{"compound": "AgAlSTe", "space_group": "I212121", "method": "GGA-PBEsol", "volume per atom [Å³/atom]": 24.9}
{"compound": "orthorhombic KCo2F5", "space_group": "Imma", "method": "r²SCAN", "magnetic moment per atom [μB per atom]": 0.00}
{"compound": "Mg2Cd3SeTe4", "space_group": "Cm", "method": "PET-MAD-S 1.6 (machine-learned potential)", "incompressibility [GPa]": 39}
{"compound": "monoclinic La6Bi3PS2", "space_group": "C2/m", "method": "PET-MAD-S 1.6 (machine-learned potential)", "heat of formation [eV/atom]": -1.75}
{"compound": "monoclinic Ag2ZnSiS4", "space_group": "Pc", "system": "uniaxial ε_[001] = +1.5%, ε⊥ = 0", "method": "r²SCAN", "hole conductivity effective mass (directional harmonic mean) [m₀]": 0.937, "strain energy [meV atom⁻¹]": 1.271, "uniaxial stress σ (positive in tension) [GPa]": 1.397}
{"compound": "BaHg2P2", "space_group": "P-3m1", "method": "r2SCAN+rVV10", "remark": "doubtful: it includes the strain energy of another functional's geometry", "heat of formation [eV/atom]": -0.49}
{"compound": "monoclinic ordered BiGaTe1.5S1.5", "space_group": "Pm", "method": "r2SCAN+D3(BJ)", "remark": "doubtful: the gap is so narrow that the bands may be inverted", "hole conductivity effective mass (directional harmonic mean) [m₀]": 0.429}
{"compound": "LuGaO3", "space_group": "Imma", "method": "WC", "remark": "doubtful", "hole conductivity effective mass (directional harmonic mean) [m₀]": 1.504}